DFT results

crystal  symmetry  system  method  remark  result
α-Al2O3  R-3c  Au_Al defect, charge -1, spin 1/2, about C1 symmetry, nucleus: Al with 6 O at 1.84 to 2.01 Å, 2.86 Å from the atom with the most spin  PBEsol on HSE06 geometries  -  ²⁷Al nuclear quadrupole coupling constant (NQCC) 1.70 MHz; Voronoi atomic spin population ρ -0.001 electrons
monoclinic HfO2  P21/c  N_O-In_Hf, charge +3, spin 1/2, on the O site with 3 Hf at a mean 2.08 Å, about C1 symmetry, nucleus: O with 1 N at 1.37 Å and 3 Hf at 2.24 to 2.38 Å, 1.37 Å from the atom with the most spin  r2SCAN on HSE06 geometries  -  nuclear quadrupole coupling constant of ¹⁷O -12.2 MHz; Voronoi atomic spin population ρ 0.112 electrons
argutite (GeO2)  -  Ag_i defect, growth conditions chosen to minimise the dopant's formation energy, Ag chemical potential 0 eV referenced to the element  r2SCAN with HSE06 band edges  a lower state may be missing; an unsure finite-size correction; not checked against measurements  ΔE_f(q = +3) with the Fermi energy at the VBM 2.17 eV
decomposition of CH3CH* to CH3* + CH* on D0₂₃-structured (I4/mmm) ZrAl3(110) with Al termination  -  -  optB88-vdW//rev-vdW-DF2  not checked against measurements  reaction energy with each species adsorbed separately 0.17 eV